According to RPBE on rescaled r2SCAN geometries, the substitutional Mg-S pair (both on Cu sites) in copper (Cu) (No. 225) (4.40 Å pair in a 108-site cell, parent sites 4.37 Å apart, 2 host atoms common to both first shells) (remark: the same calculation in r2SCAN missed its lab check on indium's pairs in Cu and Ag) has a binding energy of the complex (positive if association is favoured) of 0.015 eV.
At the r²SCAN level, the Cu-B pair (Cu on Al's site and interstitial B) in Al (Fm-3m) (108-site supercell) (remark: not checked against measurements; may not be converged with the k-mesh) shows a maximum binding energy among the configurations examined (attraction positive) of 0.059 eV.
At the r2SCAN+rVV10 level, single-atom Bi on a suspended graphene monolayer with a 21.8° misorientation tilt grain boundary built from pentagons and heptagons (remark: this method missed its lab check) shows a binding energy at the global-minimum site with respect to the free atom, positive if bound of 0.19 eV, a transition-state energy for penetration relative to the free atom of 10.24 eV, a relative energy of the deepest site (zero: Bi atom in its bulk) of 2.35 eV, an ETS for penetration vs. bulk Bi of 12.79 eV, an energy at the global minimum site vs. adatom on the pristine sheet of -0.02 eV and a transition-state energy of through-layer migration, adatom on the pristine layer as reference of 10.42 eV.
According to HSE06+rVV10 on r2SCAN+rVV10 geometries, a lone Ni atom on free-standing graphene with a N–O alternately co-doped double vacancy (4 rim atoms substituted) (remark: the same calculation in r2SCAN+rVV10 missed its lab check) has a binding energy at the global-minimum site with respect to the free atom, positive if bound of 3.92 eV and an energy at the global minimum site vs. adatom on the pristine sheet of -3.35 eV.